Calculated properties

When Nb4Ni5Sn5 in I-4 is calculated with DFT (r2SCAN), the E_form is -0.3 eV/atom.
We ran DFT (r2SCAN) on Tb2RhAl4Si2 in I4/mmm and found that its bulk modulus is 102 GPa.
When pyrochlore Nd2Zr2O7 is calculated with r2SCAN+rVV10, the density ρ is 6.35 g/cm³ and the decomposition energy ΔEd (compound minus competing phases) is -28 meV per atom. As measured, it has a density of 6.34 g/cm³.
When the (012) surface of orthorhombic LaMgNi2 in Pnma (no spin) is calculated with DFT (r2SCAN), the surface energy σ is 1.0 J m-2.
We ran DFT (r2SCAN) on orthorhombic SrLuCuS3 in Cmcm and found that its G-modulus is 24 GPa and its E-modulus is 63 GPa.
When Sc3BO6 in Pnma (ion: O, by: vacancy, directions: 3) is calculated with a search for hops corrected in HSE06 (with a learned potential, which alone relaxed some or all structures) (remark: here with no correction for the supercell's size), the activation energy for oxygen migration in all three dimensions by the vacancy mechanism, calculated with HSE06 is 1.59 eV.
When monoclinic MnTa4C2S4 in P2/m is calculated with r2SCAN+rVV10, the E_form is -1.0 eV/atom.
When K2NbF6 in P-3m1 is calculated with r2SCAN+rVV10, the maximum atomic magnetic moment μ_max is 0.47 μ_B, the magnetization is 0.00 T and the min(E_non-FM) − EFM is -5 meV per magnetic atom.
When cubic RaSr3Ti4O12 in Im-3m is calculated with r2SCAN+rVV10, the net magnetic moment μ is 0.0 Bohr magnetons per atom.
We ran hybrid DFT (HSE06) on ScIrO4 in P21/c and found that its calculated energy gap is 1.2 eV.
When rhombohedral CaScTi(PO4)3 in R3c is calculated with r2SCAN+U, the calculated energy gap is 2.9 eV.
When the (112) surface of orthorhombic Dy2Pd2Ge3 in Cmcm is calculated with RPBE, the O adsorption energy (RPBE) is -1.07 eV, the ΔE_CO* (RPBE) is -0.74 eV and the DFT-RPBE adsorption energy of atomic oxygen minus that of CO is -0.34 eV.
When the (11-20) surface of rhombohedral Mn3WO6 in R-3 is calculated with DFT (r2SCAN) (remark: with the H2O split), the energy of adsorption of H2O at a metal or metalloid ion site is -1.35 eV and the CO adsorption energy minus H2O adsorption energy on a metal/metalloid cation is 0.64 eV.
We ran r2SCAN+D4 on Ge3TeSe2 in P3m1 and found that its net magnetic moment μ is 0.0 Bohr magnetons per atom.
When the (101) surface of monoclinic Ni2V4O9 in Cc is calculated with r2SCAN+rVV10, the surface energy σ is 1.5 J m-2.
When the neutral Nb vacancy in orthorhombic Gd3NbO7 in Cmcm is calculated with DFT (r2SCAN), the vacancy-induced Δμ_tot is 3 μ_B.
When Cu8Cd3Sn4NbTe8Se8 in Cm is calculated with r2SCAN+rVV10, the G-modulus is 16 GPa and the E-modulus is 44 GPa.
We ran DFT (r2SCAN) on the (100) surface of rock salt HfC in Fm-3m (remark: on (100), next to C and Hf) and found that its DFT-r2SCAN reaction barrier for H2 dissociation from the adsorbed molecular precursor is 0.63 eV, its energy barrier for dissociating gaseous H2 on the surface (r²SCAN) is 0.49 eV, its r2SCAN energy of H2 fragments coadsorbed on neighboring sites is 0.28 eV and its r2SCAN TS energy for H2 dissociation relative to the gas-phase molecule and clean surface is 0.49 eV.
When the (100) surface of TiN (slab: large) is calculated with the study of adsorption in HSE06 (starting from r2SCAN's structures), the DFT-HSE06 adsorption energy of atomic nitrogen is 1.21 eV.
We ran hybrid DFT (HSE06) on monoclinic Cu2CdSiSeS3 in Cm and found that its net magnetic moment μ is 0.0 Bohr magnetons per atom.
When rhombohedral TaBSe in R-3m is calculated with r2SCAN+rVV10, the net magnetic moment μ is 0.0 Bohr magnetons per atom.
We ran DFT (r2SCAN) on the (201) surface of Zr6Sb2N in C2/m and found that its surface energy σ is 1.7 J m-2.
When orthorhombic Pd2Al in Cmmm is calculated with DFT (r2SCAN), the G-modulus is 54 GPa and the E-modulus is 147 GPa.
When tetragonal Be2GeSiN4 in I-4 (start: r²SCAN) is calculated with G₀W₀@r2SCAN, the lowest direct Eg^QP (G0W0 from r2SCAN) is 5.52 eV and the smallest vertical gap minus band gap by single-shot GW on r2SCAN orbitals is 0.11 eV.